Computed values

Calculations on the C_B defect in AlBAs₂ in P4̄m2 (site fraction 1/8) with HSE06 hybrid DFT yield a computed widest DOS gap near the Fermi level EF of 0.231 eV and a computed ε(lowest unoccupied) − ε(highest occupied) of 0.000 eV.
With HSE06 hybrid DFT, we obtain for the Sn_V defect in β-V₂BaP₄O₁₄ (site fraction 1/4) (remark: doubtful) a computed widest DOS gap near the Fermi level EF of 2.225 eV.
Calculations on the Tc_Os defect in OsHCl₆ in C2/m (site fraction 1/4) with HSE06 hybrid DFT (remark: doubtful) yield a computed widest DOS gap near the Fermi level EF of 0.979 eV.
Calculations on Cu₂MgSiS₃Se in Cm with GW (G₀W₀@r2SCAN) yield a computed widest DOS gap near the Fermi level EF of 2.302 eV and a computed ε(lowest unoccupied) − ε(highest occupied) of 2.302 eV.
With HSE06 hybrid DFT, we obtain for the Tl_In defect in AlInHg₂Cl₄ in Cm (site fraction 1/4) a computed widest DOS gap near the Fermi level EF of 1.642 eV and a computed ε(lowest unoccupied) − ε(highest occupied) of 1.642 eV.
With GW (G₀W₀@r2SCAN), we obtain for In2Ga2P3As in P1 a computed widest DOS gap near the Fermi level EF of 1.213 eV and a computed ε(lowest unoccupied) − ε(highest occupied) of 1.213 eV.
With PBEsol+D3(BJ), we obtain for the In_Ga defect (site 1 of 5) in Al₂Ga₅N₇ in R3m (doped with 5% indium) a computed widest DOS gap near the Fermi level EF of 1.998 eV and a computed ε(lowest unoccupied) − ε(highest occupied) of 1.998 eV.
With HSE06 hybrid DFT, we obtain for the Ga_Sn defect in SnCdPSb in P1 (site fraction 1/10) (remark: doubtful: the k-mesh, or the interpolation on it, may be too coarse) a computed widest DOS gap near the Fermi level EF of 0.616 eV.